Simulation summary

When Co3Cu3Al2 (space group R-3m, rhombohedral) is calculated with DFT-PBE (remark: doubtful: it includes the strain energy of another functional's geometry), the formation enthalpy is -0.11 eV/atom.

We ran PET-OMat-S (machine-learned potential) on SrMnCO2 (space group Pmmm, orthorhombic) (uniaxial strain ε = +2% along [100]) and found that its mean atomic volume is 12.7 Å^3/atom.

When Mg4ZnO5 (space group R-3m, rhombohedral) (-3% biaxial strain parallel to (10-10)) is calculated with DFT-PBE, the m_e* is 0.38 m_0.

When Co6HfZr2Si6 (space group C2/m, monoclinic) (uniaxial strain ε = +1.5% along [100]) is calculated with DFT-PBE, the maximum first-shell Si–neighbour separation r_max is 2.379 Å and the mean ε_trans is -0.393 %.